Computed values

| formula | symmetry | method | density [g/cm^3] | atomisation energy per atom [eV per atom] | total density of states (TDOS) at E_F [per eV per atom] |
|---|---|---|---|---|---|
| CoRh | Pm-3m | r2SCAN meta-GGA | 10.38 | 5.09 | 0.62 |